Relaxed structures from a DFT study of these cases:
- an O vacancy with added 2 F near the interface of amorphous La2O3 on amorphous SiO2
- an O vacancy near the interface of amorphous La2O3 on amorphous SiO2

They can include metastable forms and reference structures, such as a clean host or a free molecule. Learned potentials proposed many of the starting structures, and made any amorphous part.

A periodic cell (F2La36O123Si35, charge +1, net moment 1 μB), relaxed in r2SCAN:
196
Lattice="11 0 0 0 11 0 0 0 26.0342" pbc="T T T"
Si 1.339 3.943 0.03
O 4.637 5.806 0.133
La 4.841 10.502 0.062
O 5.748 8.162 0.264
La 1.302 0.932 0.441
O 0.899 8.215 0.358
O 7.379 10.919 0.581
O 9.935 0.501 0.822
La 8.682 3.026 0.774
O 2.703 3.402 0.808
O 0.09 3.355 0.877
La 10.285 6.454 0.914
O 2.955 10.519 1.097
La 2.765 7.038 1.377
O 6.046 3.242 1.498
O 8.707 4.971 2.231
La 7.241 9.022 2.367
O 5.34 10.588 2.439
O 9.51 8.308 2.541
O 0.861 6.136 2.595
La 6.321 5.324 2.697
O 1.294 1.13 2.949
O 8.553 2.109 2.909
O 3.977 5.677 2.977
La 10.045 0.133 3.272
La 2.518 3.821 3.284
La 6.267 1.563 3.393
O 2.674 8.314 3.35
La 3.037 10.624 3.487
O 6.346 7.502 3.874
O 3.987 2.329 4.176
La 0.18 7.674 4.183
La 9.355 3.917 4.321
O 7.98 10.214 4.36
O 6.857 4.022 4.487
O 0.475 9.971 4.782
La 4 7.179 4.934
O 0.83 3.834 4.959
O 10.07 1.682 5.06
O 9.359 6.27 5.617
O 6.302 1.343 5.746
La 1.212 1.565 5.762
O 3.616 5.011 5.774
La 7.583 8.367 5.857
O 3.071 10.655 5.945
O 1.783 7.365 6.043
La 5.268 3.418 6.145
La 8.439 0.911 6.478
La 1.538 5.165 6.849
O 5.35 8.089 6.787
La 1.246 9.444 7.036
O 9.643 8.048 7.175
O 8.742 3.177 7.497
O 7.502 10.067 7.561
La 4.867 10.464 7.553
O 10.627 0.248 7.708
O 1.577 2.797 7.705
La 8.737 5.72 8.01
O 6.3 4.937 8.075
O 5.012 1.968 8.285
O 10.883 5.199 8.593
O 2.762 10.019 8.623
La 4.956 6.725 8.897
O 2.901 5.454 8.973
La 10.559 2.7 9.073
La 9.316 9.66 9.114
La 7.021 2.899 9.211
La 3.198 2.937 9.41
F 7.836 7.572 9.477
O 5.062 9.025 9.759
O 8.8 1.309 9.928
O 8.575 4.484 10.147
O 0.009 8.339 10.426
La 1.032 5.979 10.463
O 1.101 3.582 10.704
La 2.984 9.944 10.829
O 2.706 1.234 10.954
O 5.882 6.441 11.182
F 3.015 7.359 11.266
O 8.563 9.826 11.361
O 6.533 2.489 11.539
La 6.472 8.723 11.521
O 4.116 3.793 11.602
La 7.991 5.279 12.128
La 8.495 1.097 12.171
O 5.058 10.543 12.307
Si 5.37 3.156 12.435
La 1.958 2.584 12.601
La 10.284 8.694 12.605
O 10.608 6.189 12.661
O 10.967 1.406 12.907
La 4.287 6.032 12.87
O 1.591 9.616 12.958
O 8.829 3.328 13.226
O 1.923 5.057 13.15
O 5.969 4.404 13.273
O 8.168 7.586 13.286
O 4.652 2.018 13.38
Si 4.846 0.408 13.635
Si 0.55 5.578 13.835
O 5.682 7.71 13.846
O 9.519 10.62 13.973
O 3.429 0.051 14.339
Si 10.61 0.731 14.357
Si 2.092 10.127 14.393
Si 7.137 7.726 14.548
O 6.175 0.284 14.587
Si 9.459 3.427 14.702
O 10.781 4.401 14.66
O 0.932 6.772 14.921
O 0.95 0.098 15.066
O 9.966 1.971 15.239
O 2.488 8.842 15.309
O 3.526 6.325 15.421
O 7.384 9.087 15.407
O 7.443 6.513 15.593
O 8.298 4.032 15.682
Si 2.214 7.323 15.74
Si 6.745 10.48 15.888
O 5.653 4.743 16.189
Si 7.262 5.098 16.333
Si 4.247 5.4 16.615
O 7.835 0.367 16.696
O 5.477 10.223 16.866
O 3.118 4.295 16.963
O 2.086 7.316 17.354
O 0.97 2.892 17.725
O 7.627 5.161 17.925
O 4.484 6.408 17.859
Si 8.291 1.143 18.036
O 9.9 1.33 18.117
O 7.572 2.59 18.172
Si 2.37 3.547 18.19
Si 3.335 7.433 18.403
Si 5.192 9.884 18.415
O 3.912 8.918 18.495
O 3.396 2.399 18.663
Si 10.759 2.549 18.752
O 9.766 3.827 18.915
Si 8.146 3.946 18.868
O 6.522 9.171 19.051
O 4.836 0.242 19.225
O 7.859 0.36 19.373
O 1.94 4.573 19.38
Si 3.775 1.309 19.79
O 2.867 6.964 19.851
Si 7.583 9.928 20.025
O 0.391 2.176 20.206
O 2.447 0.526 20.284
O 9.021 9.215 20.283
O 7.613 4.094 20.39
Si 2.502 5.552 20.536
O 4.428 2.159 21.016
Si 1.109 1.007 21.078
O 3.842 4.819 21.062
O 0.318 8.217 21.233
O 0.042 10.812 21.172
Si 10.247 9.424 21.347
O 6.776 10.143 21.406
O 1.5 5.951 21.757
Si 4.405 3.542 21.851
Si 7.453 3.854 21.973
Si 1.333 7.5 22.276
O 2.856 8.119 22.281
O 5.877 3.898 22.374
O 1.631 1.553 22.515
O 8.009 2.397 22.459
O 8.156 5.04 22.804
O 9.558 9.442 22.801
Si 6.292 10.102 22.912
O 3.501 3.349 23.189
O 4.745 9.701 23.171
Si 3.847 8.383 23.509
O 6.385 0.57 23.59
O 7.165 9.026 23.744
Si 2.444 2.212 23.753
O 0.815 7.788 23.78
Si 7.558 1.687 23.858
O 4.851 7.18 23.89
Si 8.748 8.73 23.975
O 9.01 7.155 24.07
Si 8.316 5.693 24.274
O 8.804 0.898 24.555
O 1.345 3.018 24.658
O 3.346 1.354 24.789
O 0.924 10.366 24.77
O 6.988 2.753 24.899
O 3.013 8.702 24.881
O 6.872 5.979 24.994
Si 1.301 8.85 24.976
O 9.204 4.894 25.313
Si 5.549 6.863 25.347
O 9.137 9.357 25.415
La 4.853 3.525 25.648
O 1.362 5.52 25.895
Si 8.813 10.897 25.876

A periodic cell (F2La36O123Si35, charge +1, net moment 1 μB), relaxed in r2SCAN:
196
Lattice="11 0 0 0 11 0 0 0 26.0342" pbc="T T T"
La 4.834 10.527 0.098
O 4.708 5.834 0.267
O 5.798 8.202 0.261
La 1.299 0.942 0.403
O 0.898 8.203 0.393
O 7.373 10.973 0.608
O 2.707 3.434 0.736
O 9.935 0.526 0.82
La 8.678 3.077 0.782
O 0.111 3.408 0.887
La 10.263 6.466 0.938
O 2.939 10.541 1.125
La 2.748 7.012 1.427
O 5.974 3.202 1.511
O 8.643 5.011 2.233
La 7.272 9.023 2.334
O 5.322 10.601 2.45
O 0.831 6.093 2.606
O 9.541 8.338 2.612
La 6.19 5.314 2.727
O 1.293 1.222 2.872
O 8.575 2.139 2.882
La 2.243 3.829 3.166
O 3.858 5.596 3.172
La 10.094 0.204 3.27
O 2.581 8.329 3.307
La 6.418 1.499 3.395
La 2.99 10.604 3.506
O 6.332 7.532 3.816
La 0.244 7.697 4.212
O 8 10.354 4.254
La 9.288 4.027 4.389
O 6.755 3.955 4.455
O 3.407 2.456 4.69
O 0.671 10.117 4.822
O 10.069 1.782 5.015
O 0.753 4.008 4.985
La 4.049 7.412 5.06
O 9.278 6.319 5.606
O 6.292 1.347 5.692
La 1.229 1.765 5.726
La 7.711 8.387 5.785
O 3.483 9.881 5.841
O 1.739 7.431 6.053
La 5.158 3.436 6.152
O 3.969 5.476 6.441
La 8.468 0.985 6.462
O 5.645 8.037 6.791
La 1.674 5.266 6.985
La 1.384 9.565 7.019
O 9.754 8.141 7.106
O 8.821 3.219 7.427
O 7.596 10.111 7.537
O 10.688 0.332 7.647
La 5.043 10.375 7.555
O 1.643 2.876 7.688
La 8.792 5.744 8.027
O 6.478 4.884 8.068
O 5.109 1.976 8.221
O 10.935 5.203 8.629
O 2.839 10.788 8.566
La 4.954 6.572 8.685
La 10.574 2.732 9.038
O 2.781 5.867 9.047
La 9.416 9.788 9.113
La 7.051 2.905 9.185
La 3.12 2.182 9.386
F 8.11 7.551 9.624
O 4.883 8.912 9.612
O 8.862 1.272 9.86
O 8.651 4.429 10.156
O 0.316 8.816 10.382
La 1.142 5.776 10.568
O 1.187 3.414 10.678
La 2.715 9.731 10.754
O 5.896 6.401 11.147
O 2.612 0.944 11.219
O 8.53 9.837 11.324
O 4.096 3.606 11.445
La 6.404 8.679 11.402
O 6.513 2.306 11.454
F 2.907 7.338 11.56
La 8.521 1.088 12.131
La 7.993 5.298 12.089
Si 5.348 3.024 12.311
O 4.965 10.38 12.295
La 10.285 8.741 12.56
La 1.986 2.515 12.675
O 10.609 6.223 12.656
O 10.943 1.415 12.918
La 4.333 5.946 12.857
O 1.535 9.585 13.018
O 5.964 4.279 13.132
O 1.883 5.004 13.14
O 8.796 3.328 13.2
O 8.16 7.609 13.223
O 4.642 1.919 13.307
Si 4.804 0.306 13.586
Si 0.527 5.573 13.834
O 5.685 7.637 13.811
O 9.529 10.591 13.963
O 3.411 0.023 14.369
Si 10.593 0.726 14.361
Si 2.064 10.12 14.43
O 6.144 0.208 14.539
Si 7.144 7.708 14.498
O 10.728 4.407 14.647
Si 9.419 3.415 14.677
O 0.925 6.744 14.93
O 0.938 0.128 15.085
O 9.922 1.961 15.226
O 3.514 6.33 15.412
O 2.441 8.847 15.37
O 7.37 9.049 15.394
O 7.482 6.479 15.526
O 8.259 3.989 15.673
Si 2.195 7.312 15.748
Si 6.723 10.447 15.857
O 5.637 4.767 16.138
Si 7.252 5.09 16.302
Si 4.235 5.409 16.602
O 7.804 0.357 16.663
O 5.474 10.188 16.86
O 3.115 4.294 16.957
O 2.074 7.278 17.365
O 0.958 2.9 17.708
O 7.598 5.146 17.9
O 4.479 6.401 17.858
Si 8.272 1.128 18.002
O 9.882 1.328 18.076
O 7.547 2.571 18.169
Si 2.358 3.55 18.181
Si 3.325 7.422 18.404
Si 5.18 9.871 18.41
O 3.896 8.91 18.494
O 3.38 2.4 18.658
Si 10.738 2.542 18.721
Si 8.123 3.934 18.848
O 9.743 3.818 18.891
O 6.499 9.16 19.076
O 4.824 0.24 19.206
O 7.867 0.334 19.343
O 1.927 4.573 19.376
Si 3.766 1.306 19.777
O 2.863 6.964 19.859
Si 7.567 9.926 20.035
O 0.368 2.161 20.176
O 2.438 0.524 20.275
O 8.995 9.203 20.329
O 7.603 4.093 20.378
Si 2.494 5.549 20.534
O 4.422 2.153 21.006
O 3.839 4.815 21.047
Si 1.094 1.005 21.056
O 0.035 10.803 21.165
O 0.309 8.211 21.267
Si 10.239 9.421 21.371
O 6.756 10.187 21.41
Si 4.4 3.539 21.837
O 1.497 5.941 21.763
Si 7.447 3.859 21.963
Si 1.329 7.486 22.3
O 2.856 8.098 22.316
O 5.871 3.896 22.369
O 1.611 1.564 22.493
O 8 2.402 22.458
O 8.148 5.047 22.8
O 9.575 9.461 22.838
Si 6.278 10.117 22.919
O 3.492 3.355 23.174
O 4.741 9.683 23.194
Si 3.842 8.37 23.548
O 6.366 0.583 23.608
Si 2.424 2.225 23.728
O 7.162 9.039 23.732
O 0.816 7.761 23.81
Si 7.55 1.697 23.86
O 4.823 7.154 23.957
Si 8.739 8.749 23.992
O 8.994 7.172 24.083
Si 8.314 5.702 24.269
O 8.794 0.899 24.55
O 1.309 3.038 24.619
O 3.312 1.361 24.772
O 0.9 10.337 24.785
O 6.998 2.771 24.903
O 3.008 8.703 24.916
O 6.867 5.967 24.997
Si 1.296 8.827 25.003
O 9.218 4.914 25.305
Si 5.571 6.874 25.397
O 9.096 9.369 25.449
La 4.864 3.544 25.634
O 1.357 5.551 25.874
Si 8.8 10.926 25.888
Si 1.331 3.972 26.011

A periodic cell (F2La36O123Si35, charge +2), relaxed in r2SCAN:
196
Lattice="11 0 0 0 11 0 0 0 26.0342" pbc="T T T"
La 4.803 10.548 0.043
O 5.788 8.219 0.241
O 4.721 5.847 0.297
La 1.289 0.908 0.408
O 0.863 8.146 0.375
O 7.36 0.004 0.568
La 8.628 3.037 0.74
O 9.915 0.544 0.811
O 2.72 3.363 0.752
La 10.367 6.283 0.832
O 0.101 3.517 0.885
O 2.92 10.481 1.119
La 2.783 7.085 1.409
O 6.017 3.242 1.49
O 8.665 5.024 2.191
La 7.258 9.09 2.268
O 5.317 10.646 2.418
O 0.885 6.097 2.568
La 6.2 5.33 2.708
O 9.544 8.632 2.84
O 1.288 1.211 2.858
O 8.575 2.157 2.865
La 2.266 3.888 3.154
O 3.876 5.64 3.168
La 10.075 0.166 3.272
O 2.569 8.364 3.323
La 6.414 1.5 3.429
La 3.006 10.651 3.488
O 6.311 7.592 3.77
La 0.303 7.759 4.171
O 7.873 10.483 4.226
La 9.301 3.977 4.279
O 6.784 3.979 4.462
O 3.408 2.496 4.68
O 0.684 10.161 4.864
O 10.061 1.803 5.018
O 0.738 4.06 4.973
La 4.041 7.42 5.054
O 9.102 6.348 5.563
La 1.233 1.821 5.7
La 7.617 8.456 5.667
O 6.274 1.37 5.75
O 3.516 9.964 5.851
O 1.764 7.5 6.093
La 5.181 3.465 6.183
O 3.957 5.498 6.438
O 9.723 7.413 6.411
La 8.47 1.011 6.466
O 5.634 8.071 6.767
La 1.664 5.304 6.999
La 1.508 9.656 7.02
O 8.784 3.191 7.526
O 7.74 10.063 7.494
La 5.079 10.423 7.578
O 10.701 0.362 7.705
O 1.646 2.904 7.687
O 6.415 4.846 8.098
La 8.706 5.66 8.075
O 5.129 1.953 8.269
O 10.904 5.214 8.63
O 2.899 10.825 8.581
La 4.935 6.598 8.699
La 10.589 2.729 9.061
O 2.772 5.874 9.055
La 9.438 9.95 9.249
La 7.031 2.878 9.274
La 3.125 2.221 9.4
F 8.191 7.652 9.47
O 4.91 8.933 9.611
O 8.88 1.274 9.959
O 8.601 4.473 10.19
O 0.307 8.878 10.402
La 1.122 5.791 10.578
O 1.178 3.443 10.694
La 2.729 9.764 10.79
O 5.92 6.427 11.139
O 2.585 0.974 11.217
O 4.112 3.607 11.447
La 6.407 8.694 11.422
O 8.532 9.857 11.409
O 6.521 2.293 11.534
F 2.912 7.354 11.539
La 7.992 5.304 12.163
La 8.507 1.089 12.263
O 4.95 10.402 12.293
Si 5.34 3.031 12.35
La 10.302 8.746 12.625
La 1.975 2.534 12.697
O 10.607 6.224 12.675
La 4.328 5.97 12.862
O 10.957 1.404 12.967
O 1.895 5.026 13.128
O 1.558 9.593 13.051
O 8.822 3.333 13.233
O 5.948 4.297 13.161
O 8.165 7.616 13.237
O 4.614 1.931 13.336
Si 4.811 0.316 13.6
Si 0.542 5.579 13.844
O 5.687 7.66 13.797
O 9.563 10.58 14.034
O 3.445 0.006 14.409
Si 10.627 0.722 14.42
O 6.183 0.221 14.514
Si 7.139 7.72 14.507
Si 2.093 10.116 14.47
Si 9.451 3.42 14.712
O 10.773 4.394 14.655
O 0.935 6.753 14.933
O 0.976 0.131 15.132
O 9.937 1.963 15.264
O 3.524 6.315 15.414
O 2.46 8.835 15.398
O 7.367 9.056 15.401
O 7.463 6.478 15.517
O 8.287 4.011 15.686
Si 2.209 7.299 15.766
Si 6.725 10.459 15.858
O 5.646 4.744 16.141
Si 7.253 5.093 16.31
Si 4.239 5.38 16.605
O 7.801 0.359 16.676
O 5.453 10.209 16.831
O 3.114 4.265 16.939
O 2.08 7.244 17.378
O 0.951 2.881 17.709
O 7.604 5.158 17.903
O 4.484 6.365 17.864
Si 8.262 1.129 18.021
O 9.873 1.318 18.1
O 7.545 2.578 18.163
Si 2.351 3.538 18.172
Si 3.338 7.396 18.41
Si 5.173 9.867 18.381
O 3.905 8.886 18.467
O 3.373 2.398 18.673
Si 10.735 2.536 18.732
Si 8.123 3.939 18.845
O 9.742 3.814 18.898
O 6.508 9.16 19.021
O 4.81 0.224 19.191
O 1.917 4.583 19.346
O 7.843 0.342 19.363
Si 3.754 1.284 19.774
O 2.888 6.949 19.873
Si 7.553 9.911 20.015
O 0.371 2.161 20.187
O 2.424 0.501 20.265
O 8.984 9.198 20.316
O 7.584 4.099 20.366
Si 2.481 5.532 20.524
O 4.41 2.113 21.018
Si 1.086 0.987 21.052
O 3.799 4.768 21.058
O 0.013 10.799 21.166
O 0.305 8.208 21.25
Si 10.227 9.41 21.358
O 6.716 10.117 21.386
O 1.477 5.93 21.747
Si 4.384 3.502 21.84
Si 7.425 3.865 21.945
Si 1.316 7.472 22.282
O 2.844 8.083 22.318
O 7.992 2.413 22.443
O 5.852 3.885 22.362
O 1.614 1.526 22.496
O 8.111 5.072 22.773
O 9.569 9.427 22.832
Si 6.272 10.07 22.903
O 3.499 3.307 23.198
O 4.735 9.656 23.226
O 6.385 0.543 23.575
Si 3.826 8.341 23.552
Si 2.431 2.171 23.73
O 7.158 8.99 23.715
Si 7.539 1.683 23.826
O 0.795 7.737 23.794
O 4.805 7.123 23.963
Si 8.736 8.727 23.994
O 9.003 7.152 24.137
Si 8.296 5.687 24.252
O 8.801 0.921 24.53
O 1.318 2.975 24.64
O 3.312 1.297 24.775
O 0.874 10.306 24.802
O 6.955 2.737 24.878
O 2.982 8.67 24.919
O 6.861 5.95 25.009
Si 1.27 8.793 24.991
O 9.202 4.842 25.245
Si 5.571 6.875 25.398
O 9.076 9.378 25.444
La 4.869 3.57 25.619
O 1.47 5.515 25.825
Si 8.795 10.94 25.86
Si 1.377 3.938 26.004

A periodic cell (F2La36O123Si35), relaxed in r2SCAN:
196
Lattice="11 0 0 0 11 0 0 0 26.0342" pbc="T T T"
La 4.866 10.517 0.139
O 4.692 5.837 0.244
O 5.799 8.197 0.275
La 1.312 0.954 0.401
O 0.901 8.221 0.387
O 7.379 10.946 0.588
O 2.693 3.442 0.725
O 9.942 0.529 0.804
La 8.667 3.094 0.789
O 0.097 3.416 0.874
La 10.245 6.491 0.949
O 2.954 10.566 1.131
La 2.743 7.012 1.434
O 5.953 3.218 1.495
O 8.618 5.027 2.2
La 7.288 9.05 2.433
O 5.337 10.62 2.466
O 0.818 6.113 2.605
O 9.555 8.304 2.584
La 6.177 5.356 2.731
O 1.292 1.266 2.833
O 8.524 2.11 2.853
La 2.241 3.822 3.172
O 3.841 5.611 3.151
La 10.102 0.269 3.262
O 2.566 8.354 3.297
La 6.368 1.582 3.398
La 2.989 10.643 3.532
O 6.331 7.542 3.825
La 0.292 7.761 4.185
O 8.085 10.305 4.343
O 6.673 3.955 4.42
La 9.272 4.117 4.41
O 3.428 2.425 4.651
O 0.73 10.2 4.785
O 10.07 1.824 4.991
O 0.777 4.041 4.998
La 4.085 7.461 5.078
O 9.072 6.111 5.643
O 6.325 1.395 5.688
La 1.209 1.799 5.761
O 3.54 9.845 5.808
La 7.867 8.366 5.912
O 1.739 7.448 6.016
La 5.145 3.442 6.179
La 8.48 0.96 6.427
O 3.979 5.506 6.458
O 5.703 8.013 6.824
La 1.676 5.307 6.985
La 1.277 9.572 7.01
O 9.949 8.634 7.08
O 8.801 3.184 7.456
O 7.532 10.188 7.62
La 5.04 10.339 7.558
O 10.761 0.559 7.662
O 1.72 2.939 7.683
La 8.738 5.636 7.969
O 6.419 4.778 8.075
O 5.096 1.915 8.231
O 10.916 5.206 8.616
O 2.805 10.763 8.58
La 4.971 6.56 8.664
La 10.591 2.706 9.027
O 2.755 5.986 9.049
La 9.426 9.815 9.082
La 7.045 2.818 9.196
La 3.113 2.123 9.378
F 8 7.592 9.406
O 4.855 8.886 9.63
O 8.896 1.271 9.926
O 8.605 4.407 10.163
O 0.318 8.76 10.424
La 1.112 5.8 10.544
O 1.2 3.418 10.677
La 2.696 9.691 10.741
O 2.599 0.909 11.235
O 5.91 6.376 11.156
O 4.104 3.582 11.445
La 6.406 8.662 11.371
O 8.522 9.793 11.352
O 6.513 2.271 11.482
F 2.878 7.33 11.617
La 7.981 5.253 12.094
La 8.518 1.046 12.158
Si 5.344 2.997 12.323
O 4.995 10.368 12.296
La 10.284 8.718 12.567
La 1.977 2.51 12.653
O 10.606 6.197 12.664
La 4.331 5.925 12.839
O 10.939 1.402 12.939
O 1.533 9.576 13.034
O 8.791 3.294 13.222
O 5.955 4.25 13.152
O 1.889 4.988 13.158
O 8.155 7.573 13.228
O 4.625 1.898 13.319
Si 4.815 0.287 13.586
Si 0.528 5.552 13.837
O 5.674 7.611 13.824
O 9.551 10.566 14.005
Si 10.607 0.713 14.382
Si 2.073 10.108 14.439
O 3.444 10.97 14.391
O 6.163 0.212 14.539
Si 7.137 7.687 14.494
Si 9.425 3.393 14.691
O 10.731 4.387 14.656
O 0.916 6.723 14.942
O 0.967 0.135 15.101
O 9.932 1.946 15.254
O 3.511 6.317 15.412
O 2.423 8.832 15.39
O 7.365 9.032 15.389
O 7.478 6.472 15.543
O 8.266 3.978 15.689
Si 2.188 7.294 15.749
Si 6.735 10.437 15.849
O 5.637 4.748 16.143
Si 7.252 5.077 16.304
Si 4.237 5.4 16.597
O 7.821 0.339 16.66
O 5.487 10.194 16.861
O 3.118 4.287 16.962
O 2.073 7.254 17.37
O 0.955 2.901 17.71
O 7.591 5.134 17.906
O 4.487 6.394 17.852
Si 8.277 1.115 17.999
O 9.886 1.317 18.086
O 7.549 2.556 18.167
Si 2.356 3.549 18.183
Si 3.331 7.413 18.395
Si 5.182 9.866 18.404
O 3.896 8.905 18.474
O 3.373 2.393 18.66
Si 10.738 2.539 18.723
Si 8.117 3.922 18.848
O 9.739 3.81 18.893
O 6.495 9.148 19.077
O 4.819 0.231 19.205
O 7.864 0.321 19.337
O 1.927 4.574 19.376
Si 3.763 1.297 19.777
O 2.877 6.963 19.856
Si 7.569 9.913 20.031
O 0.372 2.163 20.177
O 2.435 0.517 20.275
O 9.001 9.19 20.309
O 7.594 4.08 20.376
Si 2.504 5.55 20.531
O 4.421 2.147 21.002
O 3.854 4.813 21.026
Si 1.092 1.002 21.056
O 0.03 10.8 21.146
O 0.316 8.209 21.26
Si 10.24 9.415 21.359
O 6.769 10.175 21.409
Si 4.397 3.536 21.829
O 1.508 5.944 21.76
Si 7.444 3.854 21.964
Si 1.336 7.489 22.3
O 2.861 8.1 22.311
O 5.867 3.884 22.367
O 1.602 1.564 22.49
O 8.008 2.403 22.457
O 8.136 5.053 22.788
O 9.566 9.464 22.817
Si 6.277 10.127 22.917
O 3.468 3.371 23.149
O 4.74 9.692 23.169
Si 3.847 8.382 23.544
O 6.358 0.6 23.585
Si 2.413 2.239 23.723
O 7.163 9.063 23.745
O 0.818 7.77 23.804
Si 7.551 1.698 23.859
O 4.838 7.173 23.949
O 8.983 7.178 24.043
Si 8.741 8.756 23.984
Si 8.311 5.709 24.259
O 8.79 0.885 24.535
O 1.298 3.054 24.605
O 3.312 1.384 24.759
O 0.914 10.348 24.764
O 6.999 2.773 24.897
O 3.012 8.709 24.909
O 6.867 5.974 24.991
Si 1.301 8.839 24.999
O 9.222 4.924 25.285
Si 5.571 6.881 25.398
O 9.128 9.366 25.431
La 4.851 3.547 25.634
O 1.35 5.564 25.867
Si 8.808 10.918 25.881
Si 1.317 3.986 26.005

A periodic cell (F2La36O123Si35, charge +2), relaxed in r2SCAN:
196
Lattice="11 0 0 0 11 0 0 0 26.0342" pbc="T T T"
La 4.742 10.564 0.003
O 4.732 5.891 0.35
O 5.809 8.255 0.258
La 1.247 0.869 0.402
O 0.802 8.108 0.38
O 7.294 0.028 0.572
La 8.581 3.034 0.742
O 2.732 3.287 0.73
La 10.403 6.138 0.726
O 0.091 3.532 0.837
O 9.873 0.489 0.862
O 2.891 10.504 1.135
O 5.994 3.315 1.431
La 2.744 7.067 1.476
O 8.637 5.066 2.125
La 7.061 9.2 2.408
O 5.275 10.689 2.425
O 0.78 6.16 2.581
La 6.189 5.412 2.691
O 8.479 2.152 2.836
O 1.247 1.288 2.863
La 2.342 3.76 3.173
O 3.861 5.614 3.155
La 10.047 0.348 3.341
La 6.213 1.735 3.269
O 2.553 8.386 3.315
O 9.185 9.026 3.547
La 2.99 10.684 3.55
O 6.247 7.588 3.727
La 0.29 7.829 4.204
La 9.304 4.143 4.342
O 3.804 2.359 4.401
O 6.718 3.911 4.439
O 7.49 10.78 4.642
O 0.797 10.297 4.854
O 0.864 3.981 4.978
O 9.985 1.879 5.078
La 4.1 7.477 5.076
O 6.477 0.578 5.409
O 9.098 6.118 5.596
La 1.145 1.773 5.816
La 7.999 8.405 5.84
O 3.572 9.771 5.819
O 1.723 7.441 5.947
La 5.187 3.604 6.193
O 3.977 5.463 6.426
La 8.58 1.061 6.704
O 5.784 7.97 6.805
La 1.659 5.327 6.973
O 10.027 8.605 7.045
La 1.379 9.551 7.024
O 8.79 3.258 7.509
La 5.152 10.24 7.549
O 10.811 0.627 7.598
O 7.662 10.132 7.648
O 1.8 2.957 7.674
O 5.307 1.877 7.971
La 8.746 5.662 7.958
O 6.398 4.795 8.066
O 10.928 5.233 8.611
O 2.901 10.762 8.551
La 5 6.612 8.734
O 2.73 6.202 8.949
La 10.653 2.811 9.124
La 9.495 9.716 9.117
La 3.227 2.078 9.297
La 7.049 2.887 9.285
F 8.108 7.578 9.447
O 4.947 8.897 9.63
O 8.931 1.292 9.837
O 8.647 4.423 10.176
O 0.388 8.648 10.442
La 1.154 5.947 10.524
O 1.296 3.495 10.63
La 2.771 9.699 10.77
O 2.597 0.935 11.128
O 5.966 6.414 11.161
O 4.248 3.506 11.276
O 8.603 9.786 11.346
La 6.456 8.687 11.438
O 6.579 2.144 11.511
F 3.017 7.324 11.585
La 8.627 1.05 12.134
La 8.062 5.287 12.134
Si 5.407 2.948 12.275
O 4.929 10.35 12.291
La 2.041 2.545 12.594
O 10.642 6.19 12.646
La 10.334 8.71 12.629
La 4.404 5.925 12.887
O 0.04 1.418 12.957
O 1.585 9.584 13.03
O 6.006 4.22 13.08
O 1.949 5.013 13.121
O 8.859 3.298 13.195
O 8.199 7.59 13.245
O 4.622 1.901 13.276
Si 4.809 0.288 13.582
Si 0.58 5.55 13.817
O 5.719 7.633 13.814
O 9.59 10.598 13.964
O 3.441 0.014 14.403
Si 10.661 0.722 14.392
O 6.168 0.191 14.506
Si 7.174 7.697 14.514
Si 2.104 10.1 14.456
O 10.79 4.381 14.632
Si 9.475 3.396 14.679
O 0.954 6.738 14.904
O 0.97 0.08 15.134
O 9.968 1.949 15.248
O 3.539 6.292 15.407
O 2.488 8.815 15.377
O 7.4 9.044 15.39
O 7.491 6.463 15.534
O 8.3 3.988 15.65
Si 2.224 7.281 15.743
Si 6.723 10.432 15.842
O 5.655 4.73 16.109
Si 7.269 5.062 16.291
Si 4.248 5.354 16.595
O 7.788 0.335 16.669
O 5.452 10.157 16.813
O 3.126 4.236 16.931
O 2.085 7.22 17.357
O 0.941 2.862 17.687
O 7.602 5.114 17.888
O 4.485 6.331 17.863
Si 8.258 1.093 18.014
O 9.868 1.287 18.081
O 7.536 2.538 18.163
Si 2.345 3.51 18.153
Si 3.335 7.363 18.399
Si 5.17 9.829 18.363
O 3.901 8.852 18.467
O 3.354 2.359 18.656
Si 10.73 2.506 18.71
Si 8.115 3.901 18.836
O 9.734 3.779 18.896
O 6.503 9.126 19.01
O 4.805 0.193 19.166
O 1.909 4.552 19.331
O 7.853 0.301 19.36
Si 3.739 1.241 19.75
O 2.877 6.918 19.863
Si 7.537 9.876 20.013
O 2.412 0.451 20.243
O 0.37 2.122 20.162
O 8.956 9.153 20.346
O 7.568 4.067 20.356
Si 2.468 5.5 20.511
Si 1.073 0.942 21.025
O 4.39 2.07 20.999
O 3.78 4.731 21.053
O 10.991 10.763 21.153
O 0.286 8.175 21.269
Si 10.206 9.377 21.374
O 6.676 10.089 21.37
O 1.468 5.898 21.739
Si 4.364 3.456 21.821
Si 7.402 3.855 21.936
Si 1.303 7.434 22.288
O 2.828 8.053 22.331
O 5.828 3.842 22.352
O 1.598 1.479 22.471
O 7.994 2.425 22.47
O 8.042 5.106 22.736
O 9.564 9.406 22.857
Si 6.254 10.044 22.894
O 3.486 3.253 23.185
O 4.715 9.643 23.244
O 6.393 0.516 23.56
Si 3.8 8.33 23.57
Si 2.415 2.11 23.707
O 7.138 8.951 23.692
Si 7.519 1.677 23.837
O 0.783 7.681 23.806
O 4.785 7.123 24.001
Si 8.712 8.713 24.012
Si 8.253 5.677 24.229
O 8.986 7.136 24.173
O 8.779 0.941 24.578
O 1.314 2.922 24.623
O 3.283 1.22 24.742
O 0.826 10.264 24.807
O 6.888 2.717 24.875
O 2.947 8.662 24.933
O 6.832 5.943 25.013
Si 1.232 8.754 25
O 9.159 4.77 25.164
Si 5.573 6.908 25.43
La 4.848 3.658 25.549
O 9.016 9.378 25.461
O 1.544 5.459 25.802
Si 8.739 10.935 25.894
Si 1.407 3.883 25.983
